Computed values

* CsCl-type RhIn in Pm-3m: SOGGA electronic DOS in a window of about ±0.4 eV centered on the Fermi energy 0.514 states/eV per atom
* KNa2Au3C6 in C2/m: DFT (r2SCAN) hole effective mass (harmonic mean over directions) 0.792 m_0, GH 22.00 GPa, polycrystalline Young's modulus (Hill) 56.97 GPa, maximum zone-centre phonon frequency ω_max of the modelled cell 2043 cm-1, ν_VRH 0.295, isotropic aggregate VP 3.839 km/s